Simulation summary

Within r2SCAN, MgMn2Pd3 [Pmmm] is found to have a V/N of 15.1 Å^3/atom. TbBa5Te3 [P4/nmm] was studied in r2SCAN, where its V/N equals 49.0 Å^3/atom.